DFT results

## single-layer WSSe (Se side down)/AuAl₂ (111) interface
r2SCAN+rVV10 results
unrelaxed work of separation W_sep: 0.489 J/m²
interlayer distance: 2.756 Å
work function Φ of the contact: 4.419 eV
vacuum-level shift ΔE_vac upon sheet adsorption: 0.455 eV

## single-layer MoSe₂/Sb (011̄2) interface
r2SCAN+rVV10 with HSE06 band edges results
remark: this method failed a lab check: a barrier's change between two contacts, against spectra
Schottky barrier Φn: 0.533 eV
Schottky barrier Φp: 1.272 eV

## I4₁/amd ZrSiO₄ (100) covered by P6₃/mmc Zr (101̄1)
r2SCAN+rVV10 results
remark: this method failed a lab check: work of separation
ideal work of separation (W_sep): 1.81 J/m²

## Bi3Lu on amorphous SiO2
r2SCAN meta-GGA results
remark: a learned potential made the glass
effective work function: 4.173 eV
vacuum work function of the separated metal slab: 3.902 eV
unrelaxed work of separation: 0.671 J/m²

## F-43m InP(110) on F-43m CuI(110)
r2SCAN+rVV10 with dielectric-dependent hybrid r2SCAN band edges results
remark: not checked against measurements
valence band offset of the film with respect to the substrate: -0.09 eV
conduction band offset of the film with respect to the substrate: -1.49 eV

## I4̄2m Cu₂HgGeS₄ (001) covered by Fm3̄m Ni (100)
r2SCAN+rVV10 results
shortest interatomic distance across the interface: 2.16 Å
interface dipole potential: 0.22 eV

## CoAl (110)/andalusite-structured Al₂SiO₅ (101) interface
r2SCAN+rVV10 results
remark: this method failed its lab check
separation work: 0.97 J/m²
work of adhesion (capped at twice the metal surface energy): 0.97 J/m²
contact angle θ: 130 deg

## Sm₀.₈Si₀.₂O₁.₃₇N₀.₁₅/Ge heterojunction
r2SCAN meta-GGA results
remark: a learned potential made the glass; this method failed its lab check
density ρ of the insulating film: 6.426 g/cm^3
gate dielectric optical permittivity ε_opt: 3.899